Calculated properties

| Formula | Symmetry | Case | Functional | Remark | Result |
|---|---|---|---|---|---|
| tetragonal Ba3Sr4 | I4/mmm | lanthanum substitutional on strontium (next to 6 Ba and 8 Sr), sublattice concentration 1/20 | DFT (r2SCAN) | - | a 4.950 Å; unit-cell parameter c 33.72 Å; average bond length at the dopant site (14 nearest neighbors) 4.431 Å; relative variation of the volume per atom -1.333 % |
| tetragonal RbLiBr2 | P4/nmm | - | DFT (r2SCAN) | - | a 5.064 Å; unit-cell parameter c 9.653 Å |
| orthorhombic Ba3ZrTi2O9 | Amm2 | fluorine substitutional on oxygen (next to 1 Ti), sublattice concentration 1/18 | N12-SX | doubtful | total spin magnetic moment of the cell 0.500 μB; largest atomic spin magnetic moment 0.123 μB |
| TaCoTe5 | Cmcm | sheet, 1 layer | hybrid DFT (HSE06) | doubtful | work function φ 5.18 eV |